Computed values

Formula; Space group; Case; Method; Remark; Axial hyperfine parameter b of ⁹¹Zr (defined by A∥ = a + 2b) [MHz]
monoclinic zirconium(IV) oxide; P2_1/c, no. 14; niobium on the zirconium site next to an oxygen-site vacancy, charge -2, spin 1/2, on the O site with 4 Zr at a mean 2.21 Å, about C1 symmetry, nucleus: Zr with 6 O at 2.11 to 2.24 Å, 3.12 Å from the atom with the most spin; r2SCAN on HSE06 geometries; "hardly checked against measurements for such a metal; the isotropic part lacks core polarization; in a test radical the isotropic part was over 25% off the all-electron value"; 3.46